Computed values

crystal, symmetry, system, functional, remark, result
bare wurtzite ZnO(10-10) surface, -, "surface Zn atom (bonded to H and 3 O; 0.1 Å above the adsorbate-free surface's top heavy atom) beside reacted Si2H6 (split into H4Si2 (on O and Zn) and 2 × H (on Zn)), coverage 0.75 per nm²", HSE06 ΔSCF on r²SCAN+rVV10 geometries, "its lab check passed, but had no case like this; its calibration, in a metal, may not carry over; other products may be lower", "Zn 2p3/2 binding energy (referenced to the vacuum level of the adsorbate-free surface, calibrated to one measured line) 1027.02 eV"
TiN(100) surface without adsorbates, -, "one impact of a neutral 50 eV Ar atom, incident along the normal, aimed at a point 0.1 Å from the middle of the widest gap between the top atoms, on a line that passes 1.40 Å from N at the top and 1.58 Å from N at the top, slab at 0 K, depths below the host's highest atom, negative above it", r²SCAN molecular dynamics, "one trajectory, not a mean", distance from the projectile to the nearest atom at 0.8 fs 4.07 Å; distance from the projectile to the nearest atom at 5 fs 3.47 Å; distance from the projectile to the nearest atom at 9.2 fs 2.89 Å; distance from the projectile to the nearest atom at 13.4 fs 2.35 Å; distance from the projectile to the nearest atom at 17.8 fs 1.92 Å; distance from the projectile to the nearest atom at 22.8 fs 1.69 Å
reaction HfH(cyclo[CCHCHCHCH])Cl* → Hf(cyclo[CCHCHCHCH])Cl* + H* on Hf/N-terminated HfN(100), -, -, rev-vdW-DF2, this method missed its lab check, reaction barrier measured from the adsorbed reactant 1.12 eV
bare hexagonal La2O3(0001), -, "C atom (in C3H9Si; bonded to 3 H and Si; one of 3 alike) of reacted SiMe3Cl (split into C3H9Si (on O) and Cl (on La)), coverage 0.83 per nm²", PBEsol ΔSCF on r²SCAN+rVV10 geometries, "its lab check passed, but had no case like this; other products may be lower; a little less sure, as it converged slowly", "C 1s binding energy (referenced to the vacuum level of the adsorbate-free surface, calibrated to one measured line) 288.97 eV"
near-interfacial C_i defect in an a-HfO2/a-InGaZn4O7 stack, -, "4.5 Å into the amorphous InGaZn4O7 from interface 2, bonded to 3 O at charge +4, bonded to 1 Ga + 2 O at charge +2", TASK, one site in one model; a metastable level in HSE06; the glass itself may hold the carrier; includes a wider rearrangement of the stack; the defect moves or rebonds away from this site; not converged with the cell's size; the same calculation in HSE06 missed its lab check, "E(+4/+3) − E_V, with E_V of amorphous InGaZn4O7 1.80 eV; E(+3/+2) − E_V, with E_V of amorphous InGaZn4O7 0.73 eV"
"single bismuth adatom at an A-type step, with its square microfacet, on Pd(111)", -, -, transition-state theory on RPBE with PBEsol's prefactor, the same calculation in r2SCAN+rVV10 missed its lab check on barriers; the slab's magnetism may be an artefact, hop frequency per pathway for crossing the descending step at 25 °C 1.2 s⁻¹; hop frequency per pathway for crossing the descending step at 100 °C 320 s⁻¹; hop frequency per pathway for crossing the descending step at 250 °C 190000 s⁻¹; hop frequency per pathway for crossing the descending step at 400 °C 6.4e+06 s⁻¹
amorphous In-Ga-Zn oxide (In:Ga:Zn = 1:3:6), -, "O atom (neighbours Ga at 1.86 Å (which has 4 O), Ga at 1.89 Å (4 O), In at 2.17 Å (7 O); 3.36 Å from the defect) at an O vacancy (charge +2; the missing O was bonded to 1 Ga and 2 Zn; nearest metals Zn at 2.3 Å, Zn at 2.4 Å, Zn at 2.9 Å, Ga at 3.0 Å and Ga at 3.1 Å)", LAK ΔSCF on r²SCAN geometries, "not checked against measurements; a learned potential made the glass; includes a lasting rearrangement of the glass; without the cell's charged background, about 0.2 eV higher per unit of positive charge", ΔE_B(O 1s) with respect to the pristine-film O average 0.62 eV
elemental silicon-I, -, "nearest-neighbor C_i–Zn_Si pair, net spin 0 μB at charge 0 and 1 μB at charge -1, in a metastable form at charge -1", HISS, it has rearranged away from the named sites; the same atoms are lower as another defect; one charge would lose its carrier to a band; such values missed their lab check, "ΔE_rel at q = 0, initial geometry q = -1 0.11 eV; Huang–Rhys factor in charge state 0, starting from the geometry of charge state -1 9.2; effective phonon energy ħΩ in charge state 0, along the 0/-1 configuration coordinate 11 meV; effective phonon energy ħΩ in charge state -1, along the 0/-1 configuration coordinate 12 meV; free-to-bound emission linewidth at 0 K (hole capture in charge state -1) 0.08 eV"
Mo(N(CH3)2)4 adsorbed on Mo(321) precovered with 10.8 NH per nm², -, 1.67 nm² cell, rev-vdW-DF2, -, total net Bader charge summed over the adsorbate atoms 0.01 e; Δφ on adsorption -0.29 eV; largest harmonic frequency of the adsorbed species 3004 cm-1
2H-aluminium nitride, -, "Se_N defect, charge 0, spin 1/2, about Cs symmetry, nucleus: N with 4 Al at 1.88 to 1.89 Å, 1.89 Å from the atom with the most spin", PBEsol on HSE06 geometries, -, ¹⁴N isotropic hyperfine coupling constant 26.7 MHz; axial part b of the ¹⁴N hyperfine interaction (A∥ = a_iso + 2b) 0.98 MHz; ¹⁴N quadrupole coupling constant e²qQ/h -0.48 MHz; net spin within the atom's Voronoi cell 0.032 electrons
HfSiO4, I41/amd, "Si on Hf's site next to Y on Hf's site, charge -2, spin 1/2, about C1 symmetry, nucleus: Hf with 8 O at 2.03 to 2.31 Å, 3.45 Å from the atom with the most spin", DD-PBE0 on HSE06 geometries, -, net spin within the atom's Voronoi cell 0.001 electrons
diamond-cubic Ge, Fd-3m, "As on Ge's site next to a vacancy of Ge, at the measured lattice, charge -2, spin 1/2, about Cs symmetry, nucleus: Ge with 4 Ge at 2.45 to 2.49 Å, 4.32 Å from the atom with the most spin, mean of 2 alike", HSE06, probably depends on the cell's size; sensitive to the k-mesh; the isotropic part lacks core polarization, "principal HFCC A(⁷³Ge), smallest in magnitude -7.07 MHz; intermediate-magnitude principal value of the ⁷³Ge hyperfine tensor -7.37 MHz; largest-magnitude principal value of the ⁷³Ge hyperfine tensor -13.7 MHz"
subsurface interstitial B in the ferromagnetic Ni(111) slab, -, "2.1 B atoms/nm², most stable site 2.15 to 4.3 Å deep", r²SCAN+rVV10 on rescaled rev-vdW-DF2 geometries, the same calculation in rev-vdW-DF2 missed its lab check on pure metals, reaction energy ΔE for BH3(g) → absorbed B + 3/2 H2(g) (ΔE < 0 exothermic) -0.50 eV; energy relative to the adsorbed state B* -0.10 eV
In0.25Ga0.75N(0001) with adsorbed H, -, "reaction H* + H* → H2(g) (recombinative desorption) at two neighbouring top atoms (Ga-H and Ga-H), H on three top atoms in four, 1.11 nm² cell", r²SCAN+rVV10, one random arrangement of the alloy, "TS distance between the two H atoms that become bonded 0.78 Å; R(Ga-H) in the transition-state geometry, shorter of the two bonds broken 2.45 Å; TS bond length of the longer of the two Ga–H bonds that are cleaved 2.47 Å; lower bound on the imaginary frequency of the transition state 391 cm-1"
"slab model of the orthorhombic Pca21 HfO2 (011) surface (free-standing, 4 cation layers)", -, "polar axis c, with 1 × (OH⁻ added on the positive face and H⁺ added on the negative face) per 37 Å² cell", r²SCAN+rVV10, not checked against measurements; the bare film is only metastable; sensitive to the arrangement of H, "IE shift vs. bare film (from bulk E_v, avg. of both faces) 0.15 eV"
Ga(CH3)3* on clean TiC(100), -, "coverage 0.82 per nm², intact", vdW-DF2, "the same calculation in r2SCAN+rVV10 missed its lab check; at best metastable, as a reacted form is lower in r2SCAN+rVV10", E_ads (negative for stable adsorption) -0.76 eV
Al2O3/As-terminated In0.5Ga0.5As(001), -, "As dangling bond (backed by one Al, one Ga and one In) with added F (charge -2; 0.1 Å into the In0.5Ga0.5As from the interface; nearest its centre are Al at 1.4 Å, As at 1.7 Å and F at 1.7 Å) in a stack", PBEsol on HSE06 geometries, atoms' shifts narrowly missed their lab check; one small model of the interface; the alloy is an ordered stand-in; the passivant doesn't stay bonded at the defect; the defect has rebonded away from its first site, "initial-state Al 2p BE with the defect minus that without it, for one atom 3.4 Å from the defect center -0.30 eV; initial-state In 3d BE with the defect minus that without it, for one atom 3.5 Å from the defect center -0.46 eV; initial-state contribution to the defect-induced Al 2p binding-energy shift ΔE_B of an individual atom 3.8 Å from the defect center (algebraically lower of 2 distinct shifts at that distance) -0.42 eV; defect-induced chemical shift of the aluminum 2p binding energy (initial state, one atom, higher-valued of 2 environments at 3.8 Å from the defect centre) -0.30 eV; initial-state contribution to the defect-induced O 1s binding-energy shift ΔE_B of an individual atom 4.0 Å from the defect center (algebraically lower of 2 distinct shifts at that distance) -0.69 eV; defect-induced chemical shift of the oxygen 1s binding energy (initial state, one atom, higher-valued of 2 environments at 4.0 Å from the defect centre) -0.42 eV"
β-gallia, No. 12, "Cd_Ga defect, on the Ga site with 6 O neighbours at a mean 2.00 Å, net spin 1 μB at charge 0 and 0 μB at charge -1", HISS, such values missed their lab check, emission linewidth at 0 K for electron capture by the 0 charge state 0.58 eV
extra Mn atom in organosilicate low-k glass (SiCOH) with one methyl group bonded to each Si, -, mean over cells' lowest sites, DD-PBE0 on r²SCAN geometries, not checked against measurements; the glass is a bond-switching model, (+/2+) defect level above the top of the valence band 4.82 eV; (0/+) defect level above the top of the valence band 5.21 eV
the reaction RhCl(PF3)2* → RhCl(PF3)* + PF3* on Rh(111) precovered with 6.4 CH3 per nm², -, 1.57 nm² cell, rev-vdW-DF2, "this method missed its lab check on clean surfaces' barriers; the barrier may be too high, as the path starts above the reactants' lowest state; any barrier to entering the layer is left out", transition-state energy referenced to the vapour-phase reactant -1.97 eV
Ga on Al's site near the interface of amorphous Al2O3 on amorphous InGa3Zn2O8, -, "1.8 Å into the amorphous Al2O3 from interface 1, at a site bonded to 4 O", HISS, one site in one model; shallow levels aren't counted, equilibrium charge state over the entire bandgap of amorphous InGa3Zn2O8 0.00 e
CH3CH2I* → CH3CHI* + H* on Ir(111) already carrying 2.9 × 10¹⁴ PF3/cm², -, 1.03 nm² cell, rev-vdW-DF2, this method missed its lab check on clean surfaces' barriers; any barrier to entering the layer is left out; further bonds break past the saddle, transition-state energy referenced to the vapour-phase reactant -0.25 eV
"hydroxylated α-Al2O3(0001), with 15.3 bridging OH per nm²", -, "band of the bend of OH bonded to two Al (mixed with the bend of OH bonded to two Al and Ru; the lower in wavenumber of 2 such; one mode per cell) at the reacting site after the step O-H* + RuCp2 → O-Ru(C5H5)* + CpH, 1.4 nm² cell", r²SCAN+rVV10, "such values missed their lab check in r2SCAN+rVV10; the product may have lower forms; less sure, as it couples to atoms that were held", harmonic normal-mode frequency 592 cm-1
"SrTiO3 (perovskite, 8 f.u. cell, 1 Na in place of Sr, 1 Ta in place of Ti)", -, "one quasi-random cell, stress-free, space group Cm, pseudocubic axes a ≤ b ≤ c", LDA, the same calculation in PBEsol on the r2SCAN+rVV10 structure missed its lab check; its symmetry isn't settled, ion-clamped dielectric constant in the a direction 6.12; high-frequency dielectric constant along b 6.06; electronic (ion-clamped) permittivity along c 6.06
zinc-blende Ge0.5Si0.5, -, "Pt_i defect, ordered model, neutral", r²SCAN + T-matrix and Boltzmann transport, "this method missed its lab check; may not be converged in the phonon mesh; rough, as it's largely extrapolated to long waves; the real, disordered material conducts heat much less well; rough, as an atom is too loosely held to be harmonic", phonon heat conductivity for 1 × 10²¹ defects per cubic centimeter at room temperature 8.81 W/m-K
N in-diffusion saddle point for the Sc termination of ScSi(010), -, "axes c < a < b, the most weakly bound atom of an adsorbed layer of 5.2 N atoms/nm² (3 per cell), with the others left on the surface, between its most stable site on the surface and that up to 2.15 Å deep", rev-vdW-DF2, -, "lower transverse-mode frequency of nitrogen in the rigid-lattice approximation 503 cm-1; N local vibrational mode (LVM) frequency, higher of two normal to the migration path, host frozen 760 cm-1"
H_i in a-In-Ge-O (In:Ge = 5:1), -, "155-atom sample no. 5, Fermi level at the conduction band minimum, against ½H2", DD-PBE0, a learned potential made the glass; not checked against measurements; includes a lasting rearrangement of the glass, "E_form at the most stable site (OH beside 2 trapped e⁻, q = -1) -0.31 eV"
"2×1-reconstructed Ge(001), otherwise H-terminated", -, "reaction CH3* + H* → CH4(g) (recombinative desorption) at facing atoms of two dimer rows (Ge-CH3 and Sn-H), 2.56 nm² cell", HSE06-D3(BJ)//r²SCAN+rVV10, not checked against measurements, "energy of reaction to the separated products 1.07 eV; reaction energy, final state = products on the surface before desorption 0.89 eV; energy cost of desorbing the gaseous product from the surface 0.19 eV"
cubic boron monophosphide, No. 216, "cleavage on the (111) plane, cut between atomic planes 1.96 Å apart, with B outermost on one side and P on the other", r²SCAN, -, unrelaxed separation energy at an opening displacement of 0.15 Å 0.204 J m⁻²; unrelaxed separation energy at an opening displacement of 0.3 Å 0.661 J m⁻²; unrelaxed separation energy at an opening displacement of 0.45 Å 1.224 J m⁻²; unrelaxed separation energy at an opening displacement of 0.53 Å 1.539 J m⁻²; unrelaxed separation energy at an opening displacement of 0.6 Å 1.814 J m⁻²; unrelaxed separation energy at an opening displacement of 0.8 Å 2.576 J m⁻²
ferroelectric Pca2_1 ZrO2(111) film sandwiched between Ru(0001) electrodes under short-circuit conditions, -, "6 cation planes thick, hcp Ru strained to fit the film, abrupt single-domain model, polarization counted from cubic fluorite, polarized from bottom to top, with one O vacancy just under cation plane 2 from the bottom (by its place in the cubic fluorite), on a site that is threefold in the bulk, one per 46 Å², neutral cell, planes counted from the interface that the polarization points away from", r²SCAN+rVV10, not checked against measurements; the defect may be spread over several sites, out-of-plane polar shift between the cation and anion sublattices at cation layer 1 -0.16 Å; out-of-plane polar shift between the cation and anion sublattices at cation layer 2 0.14 Å; out-of-plane polar shift between the cation and anion sublattices at cation layer 3 0.16 Å; out-of-plane polar shift between the cation and anion sublattices at cation layer 4 0.18 Å; out-of-plane polar shift between the cation and anion sublattices at cation layer 5 0.18 Å; out-of-plane polar shift between the cation and anion sublattices at cation layer 6 0.23 Å
"HBr adsorbed on hydroxylated MgO(111), with 13.1 bridging OH per nm²", -, "coverage 1.09 per nm², intact", rev-vdW-DF2//r²SCAN+rVV10, "not checked against measurements; at best metastable, as a reacted form is lower in r2SCAN+rVV10", E_ads (negative for stable adsorption) -0.17 eV
near-interfacial O_i defect in an a-Al2O3/a-In3GaZn2O8 stack, -, "3.6 Å into the amorphous Al2O3 from interface 1, bonded to 1 Al + 1 In + 1 O at charge +1, bonded to 3 Al at charge -2", HSE06, one site in one model; its depth differs with its charge; this method missed its lab check, "A_iso(17O) of the atom with the highest spin population, q = +1 -50.4 MHz"